First-principles data

Li3IrPd4Cd4In4 (space group P4/mmm, #123) / r2SCAN+rVV10 / modulus of elasticity in shear: 32 GPa / tensile modulus: 86 GPa
Zn20Ge2Si18AsN39 (space group P1, #1) / DFT-r2SCAN / modulus of elasticity in shear: 119 GPa / tensile modulus: 300 GPa